Calculated properties

Crystal	System	Method	Remark	Result
Si(111) terminated by one H atom per outermost Si atom	reaction Si-H* + SiMe3(NMe2) → Si-SiMe3* + HNMe2 (ligand exchange on a hydrogen-ended surface), cell cross-section 1.15 nm² parallel to the surface	HSE06-D3(BJ)//r2SCAN+rVV10	not checked against measurements	activation energy with respect to the adsorbed reactant 1.37 eV; TS energy vs. separated reactants 0.86 eV; barrier for the back reaction of the adsorbed products 1.33 eV; overall activation energy, largest rise from any state to a later one, with desorption included 1.37 eV
a-SiO₂ (4.1 OH/nm²)	reaction O-H* + Ru(acac)2(CO)2 → O-Ru(acac)(CO)2* + Hacac (Ru(acac)2(CO)2 = bis(acetylacetonato)dicarbonylruthenium) at a full inhibitor layer of acetic acid (bound by AcOH + OH* → C2H3O2* + H2O; 3.4 per nm²), cell footprint 1.45 nm²	r2SCAN+rVV10	not checked against measurements; crowded by its periodic images; from a constrained structure, not a true saddle; one patch of a glass that a learned potential made; other bonds change too; the slab has a lower form	energy barrier with respect to the adsorbed state 2.28 eV